FePt2Ni (space group P4/mmm), +1.5% biaxial strain in the (001) plane | WC | DOS within ~0.2 eV of EF 0.840 states/eV per atom | average electron speed at the Fermi level 3.293 10⁵ m/s | DOS spin polarization near EF -58.29 % | largest on-site spin moment 3.234 Bohr magnetons
L10 GaNi2Fe | PBEsol | theoretical bandgap energy 0.00 eV
Sn2Pd5 (space group No. 123) | HSE06 | lowest zone-centre optic mode frequency (negative when imaginary) 88.61 cm^-1
ordered LaAs0.8P0.2 (space group No. 139) | PBEsol | ΔEf -1.54 eV atom⁻¹